First-principles data

Q: What does transition-state theory on optB88-vdW//r²SCAN+rVV10 give for MoO2Cl2 adsorbed on a full inhibitor layer of aniline (bound by aniline → C6H6N* + H*; 1.7 per nm²), less one molecule per cell, on unpassivated a-HfO2 slab without adsorbates (supercell area of 1.19 nm²) (remark: not checked against measurements; one patch of a glass that a learned potential made; the reference layer relaxed to a lower form; with estimated vibrations)?
A: The E_a(molecular desorption, 400 °C) in the Arrhenius rate law is 1.77 eV, the log10 k_des (k_des in s⁻¹) for desorption of the intact molecule at 250 °C is -0.1, the log10 k_des (k_des in s⁻¹) for desorption of the intact molecule at 400 °C is 3.8 and the log10 k_des (k_des in s⁻¹) for desorption of the intact molecule at 550 °C is 6.2.

Task: estimate the transition-state theory on r²SCAN+rVV10 result for (cyclopentadienyl)trimethoxohafnium adsorbed on a full inhibitor layer of aniline (bound by aniline → C6H6N* + ½ H2; 2.7 per nm²) on clean W(110) (supercell area of 1.48 nm²) (remark: not checked against measurements; with estimated vibrations).
Answer: E_a(molecular desorption, 250 °C) in the Arrhenius rate law 0.80 eV, log10 of the pre-exponential for desorption of the adsorbed molecule without reaction, in s⁻¹, at 250 °C 18.3, log10 k_des (k_des in s⁻¹) for desorption of the intact molecule at 150 °C 8.8, log10 k_des (k_des in s⁻¹) for desorption of the intact molecule at 250 °C 10.6 and log10 k_des (k_des in s⁻¹) for desorption of the intact molecule at 350 °C 11.8

Q: What does transition-state theory on ωB97M-V//r²SCAN+rVV10 give for tetrakis(ethylmethylamido)hafnium adsorbed on amorphous SiO2 with Si-bound CH3 groups at an areal density of 4.1 nm⁻² (supercell area of 1.45 nm²) (remark: not checked against measurements; one patch of a glass that a learned potential made; the slab may have a lower form)?
A: The E_a(molecular desorption, 250 °C) in the Arrhenius rate law is 0.86 eV, the log10 k_des (k_des in s⁻¹) for desorption of the intact molecule at 150 °C is 8.8, the log10 k_des (k_des in s⁻¹) for desorption of the intact molecule at 250 °C is 10.8, the log10 k_des (k_des in s⁻¹) for desorption of the intact molecule at 350 °C is 12.2 and the log10 k_des (k_des in s⁻¹) for desorption of the intact molecule at 450 °C is 13.1.